r²SCAN gives KNaPtF6 in P312 an E(VB) − E(VB−1) of 0.00 eV.

r2SCAN+rVV10 gives InRaSb in Pnma, No. 62 a computed band-gap energy of 0.00 eV.

r²SCAN gives Ti₂CaS₄ in P-1, No. 2 a maximum spin moment within an atomic sphere of 0.70 μB.

r²SCAN predicts that VTh₃N₆ in Cmc2₁, No. 36 has a DOS at the Fermi level (SOC included) of 0.38 per eV per atom.

r²SCAN gives barium metavanadate (BaV₂O₆) in P2₁/c, No. 14 a magnitude of the V quadrupole coupling constant of 5.38 MHz and a highest nuclear quadrupole resonance frequency of vanadium of 1.14 MHz.

r²SCAN gives Cu₄Ni in R-3m, No. 166 an elastic modulus c11 of 293 GPa, an elastic modulus c12 of 127 GPa, an elastic modulus c13 of 106 GPa, an elastic modulus c33 of 313 GPa, an elastic modulus c44 of 55.7 GPa and an elastic modulus c14 of -32.1 GPa.

r2SCAN+rVV10 predicts that Yb₂(C₃H₂O₆)₃·6H₂O in R32, No. 155 has an Yb 5d PDOS per atom integrated over occupied states of 1.1, an occupied Yb 5d band center relative to the valence band maximum of -4.19 eV, an Yb 4f PDOS per atom integrated over occupied states of 13, an occupied Yb 4f band center relative to the valence band maximum of -1.62 eV, a H 1s PDOS per atom integrated over occupied states of 0.4 and an occupied H 1s band center relative to the valence band maximum of -7.12 eV.

r²SCAN predicts that Rh₂LaB₂ in I4/mmm, No. 139 has a main component Vzz of the EFG tensor at La of -20.2 ×10²¹ V/m², a La-site field-gradient asymmetry parameter of 0.00, a magnitude of the La quadrupole coupling constant of 101 MHz, a highest nuclear quadrupole resonance frequency of lanthanum of 21.6 MHz, a main component Vzz of the EFG tensor at Rh of 8.15 ×10²¹ V/m² and a Rh-site field-gradient asymmetry parameter of 0.00.

r²SCAN gives La4Ir2In5 in P2/m an elastic modulus c44 of 34.9 GPa, an elastic modulus c55 of 24.5 GPa, an elastic modulus c66 of 29.0 GPa, an elastic modulus c15 of -5.9 GPa, an elastic modulus c25 of -1.1 GPa and an elastic modulus c35 of 5.4 GPa.

r2SCAN+rVV10 predicts that Sb₂Se in Cmm2, No. 35 has a plasma frequency of 5.54 eV, an RMS Fermi velocity of 9.75 ×10⁵ m/s, a ρλ of 17.0 ×10⁻¹⁶ Ω m², a smallest principal plasma frequency of 3.58 eV, a Drude plasma energy (maximum over directions) of 6.61 eV and a ρλ along the most favorable axis of 12.9 ×10⁻¹⁶ Ω m².

r²SCAN predicts that CuSn4S8 in F-43m has an average net Bader charge per Cu atom of 0.61 e, an average net Bader charge per Sn atom of 1.58 e and an average net Bader charge per S atom of -0.87 e.

r²SCAN predicts that GaIr₂Mg₃Ca₂ in Cm, No. 8 has a DOS at the Fermi level (SOC included) of 0.48 per eV per atom.